Q: What does PBEsol+DMFT give for rhombohedral Mo₂O₃ (R3̄c)?
A: The largest long-lived d-shell local moment in the paramagnetic state is 0.000 μB, the largest instantaneous d-shell magnetic moment is 1.628 μB and the quasiparticle mass renormalization is 1.139.

Q: What does PBEsol+DMFT give for a (111) film of Pd2Ni6N (about 8 Å thick (on the ordered crystal's own axes), with V for the outermost Ni)?
A: The largest long-lived d-shell local moment in the paramagnetic state is 0.765 μB, the largest instantaneous d-shell magnetic moment is 2.092 μB and the quasiparticle mass renormalization is 1.716.

Task: estimate the PBEsol+DMFT result for Ir2NiO6 (P42/mnm).
Answer: largest long-lived d-shell local moment in the paramagnetic state 1.102 μB, largest instantaneous d-shell magnetic moment 1.534 μB and quasiparticle mass renormalization 2.130

Task: estimate the PBEsol+DMFT result for a Rh atom occupying a Si lattice site in chalcopyrite-type ZnSiP₂ (25% Rh).
Answer: largest long-lived d-shell local moment in the paramagnetic state 0.082 μB and largest instantaneous d-shell magnetic moment 1.156 μB

Task: estimate the PBEsol+DMFT result for MnPdNi3 (Cm).
Answer: largest long-lived d-shell local moment in the paramagnetic state 2.910 μB and largest instantaneous d-shell magnetic moment 3.250 μB

Q: What does PBEsol+DMFT give for orthorhombic FeAlV₆N₂ (Amm2)?
A: The largest long-lived d-shell local moment in the paramagnetic state is 0.382 μB, the largest instantaneous d-shell magnetic moment is 1.885 μB and the quasiparticle mass renormalization is 1.380.

Task: estimate the PBEsol+DMFT result for an Y atom occupying a Nb lattice site (5-fold site) in gamma-Nb₄N₃ (1 in 20).
Answer: largest long-lived d-shell local moment in the paramagnetic state 0.094 μB and largest instantaneous d-shell magnetic moment 1.637 μB

Task: estimate the PBEsol+DMFT result for a Cr atom occupying a Fe lattice site in cubic GaCo₂Fe (Fm3̄m) (12.5% Cr).
Answer: largest long-lived d-shell local moment in the paramagnetic state 2.566 μB and largest instantaneous d-shell magnetic moment 3.020 μB

Task: estimate the PBEsol+DMFT result for Fe2Ir (C2/m).
Answer: largest long-lived d-shell local moment in the paramagnetic state 2.280 μB and largest instantaneous d-shell magnetic moment 2.618 μB

Task: estimate the PBEsol+DMFT result for tetragonal AlMnV₄ (P4/mmm).
Answer: largest long-lived d-shell local moment in the paramagnetic state 0.516 μB, largest instantaneous d-shell magnetic moment 1.999 μB and quasiparticle mass renormalization 1.425

Q: What does PBEsol+DMFT give for a neutral I vacancy defect in rhombohedral Mo₃S₃I (R3̄) (28-atom cell)?
A: The largest long-lived d-shell local moment in the paramagnetic state is 0.245 μB and the largest instantaneous d-shell magnetic moment is 1.720 μB.

Task: estimate the PBEsol+DMFT result for MnNiGe (Pnma).
Answer: largest long-lived d-shell local moment in the paramagnetic state 2.856 μB and largest instantaneous d-shell magnetic moment 3.174 μB

Q: What does PBEsol+DMFT give for the (101̄0) surface plane of trigonal CrLiRb₂I₆ (P3̄m1) (13.6 Å film)?
A: The largest long-lived d-shell local moment in the paramagnetic state is 3.376 μB and the largest instantaneous d-shell magnetic moment is 3.555 μB.

Task: estimate the PBEsol+DMFT result for a neutral Ge vacancy (site 1 of 3) in Fe11Ge5 (Pm-3m) (32-atom cell).
Answer: largest long-lived d-shell local moment in the paramagnetic state 2.460 μB and largest instantaneous d-shell magnetic moment 2.688 μB

Q: What does PBEsol+DMFT give for the (001) surface plane of monoclinic Fe₂Mn₅ (C2/c) (6.2 Å film)?
A: The largest long-lived d-shell local moment in the paramagnetic state is 3.286 μB and the largest instantaneous d-shell magnetic moment is 3.515 μB.

Task: estimate the PBEsol+DMFT result for orthorhombic VFeO₄ (Imma).
Answer: largest long-lived d-shell local moment in the paramagnetic state 4.522 μB and largest instantaneous d-shell magnetic moment 4.576 μB